Calculated properties

ZnIr2Se4 in Fd-3m, hole carriers
functional: HSE06 with spin–orbit coupling
Seebeck coefficient at 300 K (doping 1e+18 per cm³): 684 μV/K
Seebeck coefficient at 300 K (doping 1e+19 per cm³): 487 μV/K
Seebeck coefficient at 300 K (doping 1e+20 per cm³): 295 μV/K
Seebeck coefficient at 300 K (doping 1e+21 per cm³): 130 μV/K

Sr3AlAs3 in Cmce
functional: r2SCAN+rVV10
rms displacement at 298 K (Sr, a): 0.107 Å
rms displacement at 298 K (Sr, b): 0.109 Å
rms displacement at 298 K (Sr, c): 0.103 Å
rms displacement at 298 K (Al, a): 0.094 Å
rms displacement at 298 K (Al, b): 0.093 Å
rms displacement at 298 K (Al, c): 0.095 Å

PdInF6 in P-1, at 300 kelvin
functional: r²SCAN
lattice thermal conductivity: 5.4 W/(m K)
isotopically pure lattice thermal conductivity: 5.4 W/(m K)
lattice thermal conductivity in 100 nm grains: 4.3 W/(m K)
lattice thermal diffusivity: 2.1 mm²/s
isochoric heat capacity: 2.59 MJ/(m³ K)
heat capacity weighted anharmonic linewidth percent of frequency: 3.7

olivine-type LiFeAsO4
functional: r2SCAN+U
rms displacement along one axis at 298 K (Li): 0.153 Å
rms displacement along one axis at 298 K (Fe): 0.079 Å
rms displacement along one axis at 298 K (As): 0.071 Å
rms displacement along one axis at 298 K (O): 0.095 Å

SrNiIn4 in Cmcm
functional: r²SCAN
rms displacement along one axis at 298 K (Sr): 0.100 Å
rms displacement along one axis at 298 K (Ni): 0.096 Å
rms displacement along one axis at 298 K (In): 0.109 Å

BaMg5Sb4 in P-3m1
functional: r2SCAN+rVV10 and r2SCAN
electron Frohlich coupling: 0.794
electron polaron binding: 18 meV
electron polaron mass: 0.37 m_e
hole Frohlich coupling: 0.763
hole polaron binding: 17 meV
hole polaron mass: 0.29 m_e

Li2Fe3SnO8 in Cc
functional: r2SCAN+U
magnetisation: 0.32 T

Ba3SrMg4F16 in Cm
functional: r²SCAN
volume: 14.2 Å³ per atom

MgZn(SO4)2 in P21/c, hole carriers
functional: HSE06 with spin–orbit coupling
Seebeck coefficient at 900 K (doping 1e+18 per cm³): 845 μV/K
Seebeck coefficient at 900 K (doping 1e+19 per cm³): 647 μV/K
Seebeck coefficient at 900 K (doping 1e+20 per cm³): 448 μV/K
Seebeck coefficient at 900 K (doping 1e+21 per cm³): 250 μV/K

MgCr2O4 in Fd-3m
functional: r2SCAN+U
mean on site force constant (Mg): 201 N/m
mean on site force constant (Cr): 380 N/m
mean on site force constant (O): 244 N/m

double perovskite Ba2MgUO6, hole carriers
functional: r2SCAN with spin–orbit coupling
remark: The holes are so heavy that they may hop rather than move in bands, which the calculation assumes
Seebeck coefficient at 600 K (doping 1e+18 per cm³): 845 μV/K
Seebeck coefficient at 600 K (doping 1e+19 per cm³): 646 μV/K
Seebeck coefficient at 600 K (doping 1e+20 per cm³): 448 μV/K
Seebeck coefficient at 600 K (doping 1e+21 per cm³): 246 μV/K

Nb4AuIn in Cmmm
functional: r²SCAN
resistivity rise at 300 K: 0.36 % per K
resistivity at 77 K: 2.9 μΩ cm
resistivity of 8nm wire along best of three axes at 300 K: 28 μΩ cm
current weighted mean free path at 300 K: 6.9 nm
Drude lifetime at 300 K: 9.4 fs
electronic thermal conductivity by Wiedemann Franz at 300 K: 36 W/(m K)

TiFeIrAl in F-43m
functional: r²SCAN
remark: signs depend on the cell's orientation
piezoelectric strain coefficient (d14): -4.7 pC/N

Li2ZnGeO4 in Pmn21, at 300 kelvin
functional: r²SCAN
median speed (heat carriers along the best direction): 2.5 km/s
median lifetime (heat carriers along the best direction): 17 ps

TlBSe3 in Cc
functional: r²SCAN
strongest infrared line: 565 cm-1
strongest infrared line's intensity: 353 km/mol
total infrared intensity: 707 km/mol
highest polar longitudinal frequency: 660 cm-1

LaNi4Si in Cmmm
functional: r²SCAN
rms displacement along one axis at 298 K (La): 0.079 Å
rms displacement along one axis at 298 K (Ni): 0.081 Å
rms displacement along one axis at 298 K (Si): 0.074 Å